Formula; Symmetry; System; Functional; Substitution energy [eV]
Pa3Sb4; I-43d, #220; hafnium-on-protactinium substitution (HfPa), 1 in 12; DFT (PBEsol); 0.46